Simulation summary

## tetragonal Ti3PdAg2 intermetallic (P4/mmm)
r²SCAN results
volumetric mass density: 7.797 g/cm³
mean distance to the closest neighbouring atom: 2.813 Å
lattice constant a: 2.852 Å
lattice parameter c: 12.20 Å
d_avg (Ti site to first-shell neighbours): 2.973 Å

## hexagonal tungsten titanium germanide WTiGe2 (P-6m2)
r2SCAN+SOC results
density of states within about 0.2 eV of the Fermi energy: 0.495 states/eV per atom
average Fermi velocity: 4.115 10⁵ m/s

## tetragonal Mg3Pt2Cu intermetallic (P4/mmm)
HSE results
density of states within about 0.2 eV of the Fermi energy: 0.211 states/eV per atom

## CuIn4P4Se (R3m)
WC results
density of states within about 0.2 eV of the Fermi energy: 0.337 states/eV per atom